Zn4TeSe3 [R3m] by HSEsol (remark: without LO-TO splitting) => top zone-centre optical mode 242 cm-1
La2W2O9 [P-1] by r2SCANh (remark: without LO-TO splitting) => top zone-centre optical mode 933 cm-1
Cu3ScSe3 [R-3] by r2SCAN (remark: without LO-TO splitting) => top zone-centre optical mode 219 cm-1
TmAgS2 [I41md] by r2SCANh (remark: without LO-TO splitting) => top zone-centre optical mode 297 cm-1
LuGaO3 [P63cm] by r2SCAN+rVV10 (remark: without LO-TO splitting) => top zone-centre optical mode 726 cm-1
WMoO4 [Cmmm] by r2SCAN+U (remark: without LO-TO splitting) => top zone-centre optical mode 772 cm-1
MgZrO3 [R-3] by r2SCANh (remark: without LO-TO splitting) => top zone-centre optical mode 671 cm-1
HgZn2S3 [Fdd2] by r2SCANh (remark: without LO-TO splitting) => top zone-centre optical mode 335 cm-1